Calculated properties

rev-vdW-DF2 predicts that Al(CH3CH(CH2)CH3)3 adsorbed on Al-terminated θ-CuAl2(001) precovered with 2.7 CH3CH(CH2)CH3 per nm² (1.83 nm² cell) (remark: the layer rearranges into a higher form than its reference, and a lower one may exist; it may split as it lands; the search may have missed a lower arrangement of the layer) has a nearest-neighbor distance from adsorbate Al to surface Al of 2.77 angstrom, a shortest adsorbate-to-substrate C–Al bond distance of 2.46 angstrom, a largest Al-C bond length inside the adsorbate of 2.09 angstrom and a r_max(C–C), adsorbate-internal bonds of 1.55 angstrom. rev-vdW-DF2 predicts that Al(CH3)Br adsorbed on Al3Sc(111) exposing both Al and Sc atoms has a nearest-neighbor distance from adsorbate Al to surface Al of 2.67 angstrom, a shortest adsorbate-to-substrate Al–Sc bond distance of 3.00 angstrom, a shortest adsorbate-to-substrate Br–Sc bond distance of 2.76 angstrom, a d(Al–Br) in the adsorbate of 2.46 angstrom, a d(Al–C) in the adsorbate of 1.96 angstrom and a d(C–H) in the adsorbate of 1.10 angstrom.